Task: estimate the r2SCAN+rVV10 shifted to the HSE06 gap result for ScYBa2S5 (space group Cmc21).
Answer: refractive index extrapolated to infinite wavelength 2.33, high-frequency dielectric constant ε_∞ 5.42, refractive index at a wavelength of 589 nm 2.46, zero-frequency electronic birefringence Δn(0) 0.050, refractive-index anisotropy at 589 nm 0.063 and Abbe's number 13

Task: estimate the r2SCAN shifted to the HSE06 gap result for AgCaF3 (space group Cmmm).
Answer: refractive index extrapolated to infinite wavelength 1.54, high-frequency dielectric constant ε_∞ 2.37, refractive index at a wavelength of 589 nm 1.55, zero-frequency electronic birefringence Δn(0) 0.052, refractive-index anisotropy at 589 nm 0.056 and Abbe's number 52

Q: What does r2SCAN shifted to the HSE06 gap give for Hf2Y2O5Se2 (space group I4/mmm)?
A: The refractive index extrapolated to infinite wavelength is 2.28, the high-frequency dielectric constant ε_∞ is 5.20, the refractive index at a wavelength of 589 nm is 2.38, the zero-frequency electronic birefringence Δn(0) is 0.005, the refractive-index anisotropy at 589 nm is 0.015 and the Abbe's number is 18.

Task: estimate the r2SCAN shifted to the HSE06 gap result for tin tungstate (space group P2/c).
Answer: refractive index extrapolated to infinite wavelength 2.22, high-frequency dielectric constant ε_∞ 4.91, refractive index at a wavelength of 589 nm 2.32, zero-frequency electronic birefringence Δn(0) 0.225, refractive-index anisotropy at 589 nm 0.271 and Abbe's number 14

Q: What does r2SCAN+rVV10 shifted to the HSE06 gap give for LaCa3As3 (space group P213)?
A: The refractive index extrapolated to infinite wavelength is 3.14, the high-frequency dielectric constant ε_∞ is 9.86, the refractive index at a wavelength of 589 nm is 4.05, the photon energy hν at the 1 per micron onset of direct absorption is 1.70 eV, the theoretical absorption onset energy minus bandgap is 0.03 eV and the photon energy hν at the 10 per micron onset of direct absorption is 2.15 eV.

Q: What does r2SCAN+rVV10 shifted to the HSE06 gap give for C14H19BrO4 (space group P21)?
A: The refractive index extrapolated to infinite wavelength is 1.64, the high-frequency dielectric constant ε_∞ is 2.67, the refractive index at a wavelength of 589 nm is 1.65, the zero-frequency electronic birefringence Δn(0) is 0.055, the refractive-index anisotropy at 589 nm is 0.058 and the Abbe's number is 64.

Task: estimate the r2SCAN shifted to the HSE06 gap result for K3ErSb2O6 (space group P-3m1).
Answer: refractive index extrapolated to infinite wavelength 1.86, high-frequency dielectric constant ε_∞ 3.45, refractive index at a wavelength of 589 nm 1.91, zero-frequency electronic birefringence Δn(0) 0.077, refractive-index anisotropy at 589 nm 0.098 and Abbe's number 21

Task: estimate the r2SCAN+U shifted to the HSE06 gap result for Li4Mn3V(PO4)4 (space group Pm).
Answer: refractive index extrapolated to infinite wavelength 1.68, high-frequency dielectric constant ε_∞ 2.84, refractive index at a wavelength of 589 nm 1.70, zero-frequency electronic birefringence Δn(0) 0.013, refractive-index anisotropy at 589 nm 0.012 and Abbe's number 61